Na2LiNp3Se6 (C2/m)
functional: r2SCAN+rVV10
average net Bader charge per Na atom: 0.86 e
average net Bader charge per Li atom: 0.92 e
average net Bader charge per Np atom: 1.78 e
average net Bader charge per Se atom: -1.33 e

CsCuMnSe3 (P21/m)
functional: r2SCAN+rVV10
EFG V_zz (Cs): -9.22 ×10²¹ V/m²
EFG asymmetry parameter η at the Cs site: 0.85
absolute value of eQV_zz/h at the cesium nucleus: 0.764 MHz
maximum cesium nuclear quadrupole resonance (NQR) frequency: 0.151 MHz
EFG V_zz (Cu): 2.00 ×10²¹ V/m²
EFG asymmetry parameter η at the Cu site: 0.84